SOGGA11 gives CdHgZn$_{2}$Te$_{4}$ [P$\bar{4}$m2, #115] a mean electronic relative permittivity of 7.789 and a long-wavelength refractive index (mean over directions) of 2.791.
GGA-PBEsol predicts that ZnCd$_{3}$Ta$_{2}$N$_{6}$ [C2/m, #12] has a mean electronic relative permittivity of 11.65 and a long-wavelength refractive index (mean over directions) of 3.413.
GGA-PBEsol gives CsK2OCl [P4/mbm] (remark: doubtful) a mean electronic relative permittivity of 3.084 and a long-wavelength refractive index (mean over directions) of 1.756.
GGA-PBEsol predicts that CaZn$_{7}$O$_{8}$ [P3m1, #156] (remark: doubtful) has a mean electronic relative permittivity of 4.971 and a long-wavelength refractive index (mean over directions) of 2.229.
GAM gives Na$_{2}$Tl$_{3}$Br$_{5}$ [C2/m, #12] a mean electronic relative permittivity of 3.949 and a long-wavelength refractive index (mean over directions) of 1.987.
GGA-PBEsol gives CaCu$_{2}$O$_{4}$ [Pmna, #53] (remark: doubtful) a mean electronic relative permittivity of 7.716 and a long-wavelength refractive index (mean over directions) of 2.778.
GGA-PBEsol gives orthorhombic perovskite yttrium indium oxide a mean electronic relative permittivity of 4.664 and a long-wavelength refractive index (mean over directions) of 2.160.
GGA-PBEsol predicts that SnSi$_{5}$C$_{6}$ [R3, #146] has a mean electronic relative permittivity of 7.638 and a long-wavelength refractive index (mean over directions) of 2.764.